First-principles data

Formula; Symmetry; System; Theory; Remark; Result
Hf8Ni4As3P; No. 8; -; DFT (r2SCAN); -; "calculated density 11.85 g/cm³; mean nearest-neighbor separation 2.507 Å; lattice constant a 10.46 Å; b-axis lattice constant 7.262 Å; cell parameter along the c axis 7.591 Å; β (conventional cell) 111.2 deg"
MgCdZn4Te6; No. 25; neutral Te self-interstitial (Te_i), 24-atom supercell, referenced to the pure elements; hybrid DFT (HSE06); doubtful: it includes the strain energy of another functional's geometry; defect formation energy 2.20 eV
ordered PbS0.625Se0.375; No. 8; -; hybrid DFT (HSE06); doubtful: it includes the strain energy of another functional's geometry; heat of formation -0.58 eV/atom
K2SCl6; No. 12; (110) face, 11.1 Å thin film; hybrid DFT (HSE06); -; calculated energy gap 3.12 eV
Au2Al; No. 225; (110) face, 17.0 Å thin film; optPBE-vdW; doubtful: it includes the strain energy of another functional's geometry; surface energy σ 0.91 J/m²
NiAu7; No. 225; substitutional Pt on the Au site (Pt_Au) (next to 10 Au and 2 Ni), 1 out of 28; PET-OMat-S (machine-learned potential); -; substitution energy E_sub -0.03 eV
NaAlP2S6; No. 43; neutral S vacancy defect (v_S) (site 1 of 3), 40 atoms per supercell; B3PW91; -; "calculated widest DOS gap near the Fermi level EF 4.052 eV; calculated highest occupied to lowest unoccupied eigenvalue gap 4.052 eV"
Ba3Sc2Bi4; C2/m; neutral Sc-on-Bi antisite (3-fold site), 27-atom cell, from the pure elements; r2SCAN+rVV10; doubtful: it includes the strain energy of another functional's geometry; defect formation energy 3.80 eV
RuInO4; No. 13; -; hybrid DFT (HSE06); not the ground state; shortest nearest-neighbor distance 1.868 Å
ZrHf2SeS5; Cm; -; DFT-LDA; doubtful; electron effective mass 0.56 m₀
Al2PBi; No. 122; -; hybrid DFT (HSE06); -; "C44 49.04 GPa; Voigt-Reuss-Hill Poisson ratio ν_VRH 0.259; aggregate compressional wave velocity VP 4.900 km s⁻¹; polycrystalline shear wave velocity 2.795 km s⁻¹; θD from elastic constants 314.5 K"
BaSr2O3; No. 71; (100) face, 7.4 Å thin film; DFT (r2SCAN); -; E_vac − E_CBM 0.87 eV
TaCr2; No. 227; -; OFR2; -; density of states within about 0.4 eV of the Fermi energy 1.007 states/eV per atom
Ag5Al; No. 65; (010) face, 6.0 Å thin film; hybrid DFT (HSE06); doubtful: it includes the strain energy of another functional's geometry; surface energy σ 0.93 J/m²
Nb9Mo7; No. 221; substitutional Zr on the Nb site (Zr_Nb) (next to 8 Nb), 1 out of 18; vdW-DF3-opt1; -; density of states within about 0.4 eV of the Fermi energy 0.820 states/eV per atom
Hf4BiAsP2; P-6m2; (11-20) surface, 9.3 Å film; MACE-MPA-0 (machine-learned potential); -; surface energy σ 1.47 J/m²
YScTa2Ir4SbP3; Pm; -; HSE03; doubtful: it includes the strain energy of another functional's geometry; ΔH_mix relative to YScTa2Ir4Sb4 (Pm) and YScTa2Ir4P4 (Pm) 24.38 meV atom⁻¹
Mo3VS6Se2; No. 8; -; DFT (r2SCAN); -; density of states within about 0.4 eV of the Fermi energy 0.316 states/eV per atom
HfTaV2S8; No. 10; isolated sheet, number of layers: 1; HLE17; -; work function φ 7.53 eV
Mg4AgGa5; P4/mmm; -; DFT (r2SCAN); -; heat of formation -0.09 eV/atom
Ge6S3Se2Te; No. 8; neutral Te antisite on the Se site (Te_Se) (site 2 of 2), 36-atom supercell, referenced to the pure elements; hybrid DFT (HSE06); doubtful: it includes the strain energy of another functional's geometry; defect formation energy 0.60 eV
SrPd2InSi; No. 129; (100) face, 4.3 Å thin film; DFT (PBEsol); -; work function φ 3.40 eV
LaFeSi2; No. 166; (11-20) face, 3.9 Å thin film; v2-sregTM; -; "density of states within about 0.2 eV of the Fermi energy 0.714 states/eV per atom; DOS spin polarization near EF -43.57 %; max. atomic spin moment ms 2.305 μB"
La2PdAl2; No. 12; (110) face, 8.4 Å thin film; hybrid DFT (HSE06); doubtful: it includes the strain energy of another functional's geometry; surface energy σ 1.06 J/m²
Ti2TaAl9; C2/m; -; DFT (PBEsol); without LO-TO splitting; ω_max(Γ) 381 cm-1
laurionite-type HPbOI; -; (010) face, 10.4 Å thin film; DFT (PBEsol); -; E_vac − E_CBM 2.61 eV
ZrWSi; Pnma; (001) surface, 8.2 Å film; DFT-LDA; -; work function φ 4.34 eV
CsAgCl2; -; thin (001)-oriented layer, ca. 11 Å thick, outermost silver exchanged for copper; DFT (PBEsol); -; E_vac − E_CBM 2.58 eV
Mg5In6Al; No. 71; -; DFT (PBEsol); -; bulk modulus B0 46 GPa
Ca2NbN3; No. 15; (001) face, 10.5 Å thin film; DFT (PBEsol); -; E_vac − E_CBM 1.94 eV
Lu3AlO6; No. 148; neutral Al antisite on the Lu site (Al_Lu), 40-atom supercell, referenced to the pure elements; MACE-MPA-0 (machine-learned potential); -; defect formation energy 2.94 eV
Zn3Cd2HgTe6; No. 8; -; DFT (r2SCAN); -; calculated energy gap 1.02 eV